Calculated properties

C2H4 on an otherwise clean Pt(111) surface (molecular adsorption, coverage 0.94 nm⁻²) was studied in vdW-DF2 (remark: the same calculation in r2SCAN+rVV10 missed its lab check), where its adsorption energy (negative if bound) equals -0.82 eV. Within RPBE-D3//r2SCAN+rVV10, HF adsorbed on chlorinated rutile TiO2(110), with 2.6 terminal Cl and 2.6 bridging Cl per nm² (coverage 0.87 per nm², intact) (remark: not checked against measurements; depends on the slab's thickness) is found to have an adsorption energy (negative if bound) of -0.57 eV. C2H4 on clean TiN(100) (molecular adsorption, coverage 0.86 nm⁻²) was studied in vdW-DF2 (remark: the same calculation in r2SCAN+rVV10 missed its lab check), where its adsorption energy (negative if bound) equals -0.33 eV. Within r2SCAN+rVV10//rev-vdW-DF2, HF adsorbed on O-precovered Mo(110) with 10.7 O atoms per nm² (surface cell area 1.12 nm²) (remark: the same calculation in rev-vdW-DF2 missed its lab check on clean surfaces; the layer has a lower arrangement that the search missed) is found to have an adsorption energy E_ads (negative = bound) of -0.54 eV and a change in adsorption energy relative to the clean surface (positive = weaker binding) of -0.13 eV. Within r2SCAN+rVV10, 1,3-dimethylimidazol-2-ylidene adsorbed on bare Cu(111) (coverage 1.14 per nm², intact) (remark: this method missed its lab check) is found to have an adsorption energy (negative if bound) of -1.76 eV. the SiI2 adsorbate on (021)-oriented C49 TiSi2 terminated by its Si plane (lattice constants a < c < b) was studied in optB88-vdW//rev-vdW-DF2 (remark: the same calculation in rev-vdW-DF2 missed its lab check; an adsorbate has partly split; some starts fell apart, so it may be short-lived), where its adsorption energy E_ads (negative = bound) equals -2.27 eV and its ΔEf (vs. HI(g), SiH4(g), H2(g)) equals -2.39 eV. CH3 adsorbed on Si-terminated CoSi2(111) was studied in RPBE//rev-vdW-DF2 (remark: the same calculation in rev-vdW-DF2 missed its lab check), where its adsorption energy E_ads (negative = bound) equals -1.90 eV and its ΔE_form (ref. CH4(g) and H2(g)) equals 0.47 eV. OCH3 adsorbed on α-cristobalite SiO2(101) with 4.9 single silanols per nm² (coverage 0.61 per nm², intact) was studied in RPBE-D3//r2SCAN+rVV10 (remark: the same calculation in r2SCAN+rVV10 missed its lab check), where its adsorption energy (negative if bound) equals -0.46 eV. dimethylaluminum chloride on Si(100)(2×1) with one H on every dimer atom (molecular adsorption, coverage 0.85 nm⁻²) was studied in RPBE-D3//r2SCAN+rVV10 (remark: not checked against measurements; counts from the monomer, though the vapour can be largely dimers), where its adsorption energy (negative if bound) equals -0.50 eV. BuPO3H2 adsorbed on hydroxylated α-Al2O3(0001), with 15.3 bridging OH per nm² (molecular adsorption, coverage 0.73 nm⁻²) was studied in ωB97M-V//r2SCAN+rVV10 (remark: not checked against measurements), where its adsorption energy (negative if bound) equals -1.49 eV. N2O adsorbed on fluorinated β-Ga2O3(010), with 2.9 terminal F and 8.7 bridging F per nm² (coverage 0.73 per nm², intact) was studied in HSE06-D3//r2SCAN+rVV10 (remark: not checked against measurements; the surface is metastable, as it has a lower form), where its adsorption energy (negative if bound) equals -0.55 eV. W(NtBu)2(NMe2)2 adsorbed on β-Si3N4(0001) with 6.0 OH and 6.0 NH per nm² (molecular adsorption, coverage 0.67 nm⁻²) was studied in HSE06-D3//r2SCAN+rVV10 (remark: not checked against measurements; the surface is metastable, as it has a lower form), where its adsorption energy (negative if bound) equals -1.09 eV. Within r2SCAN+rVV10, GaMe3 adsorbed on AlN(0001), with NH2 on three in four of the top Al atoms and NH3 on the rest (molecular adsorption, coverage 1.00 nm⁻²) (remark: not checked against measurements; the slab has an unscreened polarization field) is found to have an adsorption energy (negative if bound) of -0.83 eV. Within optB88-vdW//rev-vdW-DF2, O2 adsorbed on Al-terminated RuAl(100) precovered with 16.7 O per nm² (1.07 nm² cell) (remark: the same calculation in rev-vdW-DF2 missed its lab check on clean surfaces; the surface itself rearranges; the layer rearranges into a lower form than its reference; it may split as it lands; the layer has a lower arrangement that the search missed) is found to have an adsorption energy E_ads (negative = bound) of -2.87 eV and a change in adsorption energy relative to the clean surface (positive = weaker binding) of 0.74 eV. HfCl4 on an otherwise clean Ir(111) surface (molecular adsorption, coverage 0.98 nm⁻²) was studied in r2SCAN+rVV10 (remark: this method missed its lab check), where its adsorption energy (negative if bound) equals -2.28 eV. Within RPA+rSE@PBEsol//r2SCAN+rVV10, Mo(CO)6/fluorinated m-HfO2(-111) (18.3 F nm⁻²) (molecular adsorption, coverage 0.76 nm⁻²) (remark: not checked against measurements; the surface is metastable, as it has a lower form; a bond of the surface opens) is found to have an adsorption energy (negative if bound) of -0.69 eV. atomic Cl adsorbed on hydroxylated hexagonal La2O3(0001), with 10.0 OH per nm² (surface coverage 0.83 /nm²) was studied in rev-vdW-DF2//r2SCAN+rVV10 (remark: not checked against measurements; one of several forms of this termination; the surface is metastable, as it has a lower form), where its adsorption energy (negative if bound) equals -2.32 eV and its binding energy relative to ½ Cl2 (negative = more stable than ½ Cl2) equals -0.91 eV. atomic Cl adsorbed on bare tetragonal SrTiO3(001), SrO-ended (surface coverage 0.83 /nm²) was studied in HSE06-D3//r2SCAN+rVV10 (remark: not checked against measurements; the real surface's reconstruction is left out), where its adsorption energy (negative if bound) equals -2.32 eV and its binding energy relative to ½ Cl2 (negative = more stable than ½ Cl2) equals -1.00 eV. SiMe3(NHSiMe3) adsorbed on amorphous InGaZnO4 with 6.9 OH per nm² (molecular adsorption, coverage 0.86 nm⁻²) was studied in r2SCAN+rVV10 (remark: not checked against measurements; one small patch, and a learned potential made the glass; the surface is metastable, as it has a lower form), where its adsorption energy (negative if bound) equals -1.34 eV. PH3* on Si-terminated IrSi(011) (setting with b < a < c) was studied in r2SCAN+rVV10//rev-vdW-DF2 (remark: the same calculation in rev-vdW-DF2 missed its lab check), where its adsorption energy E_ads (negative = bound) equals -1.47 eV. Within HSE06-D3//r2SCAN+rVV10, C2H6 on the OH/H-terminated Si0.5Ge0.5(100) surface (OH on each dimer's Si, H on its Ge, on alternate sides of the row) (molecular adsorption, coverage 0.82 nm⁻²) (remark: not checked against measurements; one random arrangement of the alloy) is found to have an adsorption energy (negative if bound) of -0.26 eV. AlMe3 adsorbed on bare WC(0001), ending in W (molecular adsorption, coverage 1.14 nm⁻²) was studied in r2SCAN+rVV10 (remark: this method missed its lab check; counts from the monomer, though the vapour can be largely dimers; at best metastable, as a reacted form is lower in r2SCAN+rVV10), where its adsorption energy (negative if bound) equals -2.36 eV. Within r2SCAN+rVV10//rev-vdW-DF2, SiHCl3(ads) on TiSi(210) (Si-term., b < c < a) (remark: the same calculation in rev-vdW-DF2 missed its lab check; some starts fell apart, so it may be short-lived) is found to have an adsorption energy E_ads (negative = bound) of -1.39 eV and a ΔEf (vs. HCl(g), SiH4(g), H2(g)) of -3.93 eV. Within ωB97M-V//r2SCAN+rVV10, Br2/monolayer MoS2, freestanding (molecular adsorption, coverage 0.72 nm⁻²) (remark: not checked against measurements) is found to have an adsorption energy (negative if bound) of -0.20 eV. AlEt3 adsorbed on 4H-SiC(0001), with one OH on each top Si atom (coverage 1.02 per nm², intact) was studied in rev-vdW-DF2//r2SCAN+rVV10 (remark: not checked against measurements; an idealized termination; counts from the monomer, though the vapour can be largely dimers), where its adsorption energy (negative if bound) equals -0.75 eV. HCl on hydroxylated wz-ZnO(10-10) (3.0 terminal OH, 3.0 bridging OH, 3.0 H2O per nm²) (molecular adsorption, coverage 0.75 nm⁻²) was studied in r2SCAN+rVV10 (remark: not checked against measurements; at best metastable, as a reacted form is lower in r2SCAN+rVV10), where its adsorption energy (negative if bound) equals -0.49 eV. CH3F on Rh(211) was studied in r2SCAN+rVV10//rev-vdW-DF2 (remark: the same calculation in rev-vdW-DF2 missed its lab check; the slab's lower magnetic state isn't used), where its adsorption energy E_ads (negative = bound) equals -0.49 eV and its ΔEf (vs. CH4(g), HF(g), H2(g)) equals 0.71 eV. NH3 adsorbed on Ru(10-15) precovered with 5.9 C2H5 per nm² (1.35 nm² cell) was studied in r2SCAN+rVV10//rev-vdW-DF2 (remark: the same calculation in rev-vdW-DF2 missed its lab check on clean surfaces; the layer has a lower arrangement that the search missed; the search may have missed a lower arrangement of the layer), where its adsorption energy E_ads (negative = bound) equals -0.92 eV and its change in adsorption energy relative to the clean surface (positive = weaker binding) equals 0.57 eV. HI(ads) on CoSi(100) with Co/Si termination was studied in rev-vdW-DF2 (remark: this method missed its lab check), where its adsorption energy E_ads (negative = bound) equals -0.77 eV. atomic Cl adsorbed on bare θ-TaN(0001), ending in Ta (surface coverage 1.12 /nm²) was studied in rev-vdW-DF2 (remark: the same calculation in r2SCAN+rVV10 missed its lab check; the surface is metastable, as it has a lower form), where its adsorption energy (negative if bound) equals -5.08 eV and its binding energy relative to ½ Cl2 (negative = more stable than ½ Cl2) equals -3.66 eV. Within rev-vdW-DF2, the C2H2 adsorbate on a Ni/Si-terminated NiSi(010) slab (bulk axes b < a < c) (remark: this method missed its lab check) is found to have an adsorption energy E_ads (negative = bound) of -2.76 eV and a ΔE_form (ref. CH4(g) and H2(g)) of 1.74 eV. Within optB88-vdW//rev-vdW-DF2, cyclic CH2CH2CH2CH2CHCH adsorbed on the W(110) surface (remark: the same calculation in rev-vdW-DF2 missed its lab check) is found to have an adsorption energy E_ads (negative = bound) of -1.68 eV and a ΔE_form (ref. CH4(g) and H2(g)) of 3.53 eV.